Calculated properties

Task: estimate the rev-vdW-DF2//r²SCAN+rVV10 result for the reaction O-H* + AlMe2(OiPr) → O-AlMe(OiPr)* + CH4 (first ligand exchange) on a-SiO₂ with 4.1 OH/nm² (1.45 nm² cell) (remark: not checked against measurements; includes a rearrangement after desorption; one patch of a glass that a learned potential made; the reference surface relaxed to a lower form).
Answer: product desorption energy -0.75 eV